Simulation summary

r²SCAN ΔSCF on r²SCAN+rVV10 geometries run on bare Cu(111) surface, Br atom (bonded to 3 Cu of the surface; one of 2 alike) of reacted GeBr4 (split into Br2Ge (on Cu) and 2 × Br (on Cu)), θ = 1.14 nm⁻² (remark: its lab check passed, but had no case like this; other products may be lower) finished: core-level Br 3d5/2 binding energy (from the Fermi level, calibrated to one measured line) = 68.69 eV
PBEsol ΔSCF on r²SCAN+rVV10 geometries run on Ru(0001) with one hcp-bound O atom per four top-layer Ru atoms (2×2 periodicity), Br atom (bonded to 3 Ru of the surface; one of 2 alike) of reacted SiBr4 (split into Br2Si (on O and Ru) and 2 × Br (on Ru)), θ = 0.99 nm⁻² (remark: its lab check passed, but had no case like this; other products may be lower) finished: core-level Br 3d5/2 binding energy (from the Fermi level, calibrated to one measured line) = 69.07 eV
HSE06 ΔSCF on r²SCAN+rVV10 geometries run on SiO2(101) (α-cristobalite, single SiOH: 4.9 nm⁻²), Br atom (bonded to Zr; one of 4 alike) of intact adsorbed ZrBr4, θ = 0.61 nm⁻² (remark: its lab check passed, but had no case like this) finished: core-level Br 3d5/2 binding energy (from the vacuum level of the adsorbate-free surface, calibrated to one measured line) = 74.64 eV
r²SCAN ΔSCF on r²SCAN+rVV10 geometries run on a-Si3N4 with 4.3 NH2/nm² and 4.3 NH/nm², Br atom (in Br3Hf; bonded to Hf; accepting an H bond from N; one of 2 alike) of reacted HfBr4 (split into Br3Hf (on N) and Br (on Si)), θ = 0.86 nm⁻² (remark: its lab check passed, but had no case like this; one small patch, and a learned potential made the glass; the surface is metastable, as it has a lower form; other products may be lower) finished: core-level Br 3d5/2 binding energy (from the vacuum level of the adsorbate-free surface, calibrated to one measured line) = 73.35 eV
r²SCAN ΔSCF on r²SCAN+rVV10 geometries run on dimerized Si(100) (2×1) with a monolayer of Cl, one on each dimer atom, Br atom (bonded to Si of the surface) of reacted HfBr4 (split into Br3ClHf (with Cl from the slab, with no bond to the surface) and Br (on Si)), θ = 0.85 nm⁻² (remark: its lab check passed, but had no case like this; other products may be lower) finished: core-level Br 3d5/2 binding energy (from the vacuum level of the adsorbate-free surface, calibrated to one measured line) = 74.66 eV
PBEsol ΔSCF on r²SCAN+rVV10 geometries run on bare Rh(111) surface, Br atom (in BrSi; bonded to Si) of reacted SiBr4 (split into BrSi (on Rh) and 3 × Br (on Rh)), θ = 1.01 nm⁻² (remark: its lab check passed, but had no case like this; other products may be lower) finished: core-level Br 3d5/2 binding energy (from the Fermi level, calibrated to one measured line) = 69.36 eV
PBEsol ΔSCF on r²SCAN+rVV10 geometries run on hydroxylated alpha-phase Al2O3 (0001) with 15.3 × 10¹⁴ bridging OH groups per cm², Br atom (bonded to 3 F, and to O of the surface) of intact adsorbed BrF3, θ = 0.73 nm⁻² (remark: its lab check passed, but had no case like this; less sure, as electrons probably drifted into a level that the hole pulls down) finished: core-level Br 3d5/2 binding energy (from the vacuum level of the adsorbate-free surface, calibrated to one measured line) = 77.78 eV
r²SCAN ΔSCF on r²SCAN+rVV10 geometries run on clean (110)-oriented RuAl surface, Br atom (bonded to 2 Ru of the surface) of reacted TiBr4 (split into Br3Ti (on Al and Ru) and Br (on Ru)), θ = 1.00 nm⁻² (remark: its lab check passed, but had no case like this; other products may be lower) finished: core-level Br 3d5/2 binding energy (from the Fermi level, calibrated to one measured line) = 68.91 eV
r²SCAN ΔSCF on r²SCAN+rVV10 geometries run on bare Ir(111), Br atom (in Br2Si; bonded to Si, and to Ir of the surface) of reacted SiBr4 (split into Br2Si (on Ir) and 2 × Br (on Ir)), coverage 0.98 per nm² (remark: its lab check passed, but had no case like this; other products may be lower) finished: core-level Br 3d5/2 binding energy (from the Fermi level, calibrated to one measured line) = 68.96 eV
r²SCAN ΔSCF on r²SCAN+rVV10 geometries run on AlN(10-10) fully covered with Al-NH2 and N-H groups (one NH2 per top Al, one H per top N), Br atom (in AlBr2; bonded to Al; accepting 3 H bonds from N; one of 2 alike) of the adsorbed product of the step N-H* + AlBr3 → N-AlBr2* + HBr, θ = 1.08 nm⁻² (remark: its lab check passed, but had no case like this; the product may have lower forms) finished: core-level Br 3d5/2 binding energy (from the vacuum level of the adsorbate-free surface, calibrated to one measured line) = 73.24 eV
PBEsol ΔSCF on r²SCAN+rVV10 geometries run on hydroxyl-covered monoclinic HfO2(-111) with OH densities of 2.3 nm⁻² (terminal) and 2.3 nm⁻² (bridging), Br atom (in Br2HHfO; bonded to Hf, and to Hf of the surface; one of 2 alike) of the adsorbed product of the step O-HfBr3* + H2O → O-HfBr2(OH)* + HBr (earlier: HfBr4 binds at O-H and loses Br as HBr), θ = 0.76 nm⁻² (remark: its lab check passed, but had no case like this; the product may have lower forms) finished: core-level Br 3d5/2 binding energy (from the vacuum level of the adsorbate-free surface, calibrated to one measured line) = 73.94 eV
PBEsol ΔSCF on r²SCAN+rVV10 geometries run on bare Pnma-NiSi(010) (shortest cell edge along b), Br atom (bonded to Si of the surface) of reacted SiBr4 (split into Br3Si (on Ni and Si) and Br (on Si)), θ = 0.89 nm⁻² (remark: its lab check passed, but had no case like this; the thin slab distorts; the surface is metastable, as it has a lower form; other products may be lower) finished: core-level Br 3d5/2 binding energy (from the Fermi level, calibrated to one measured line) = 68.85 eV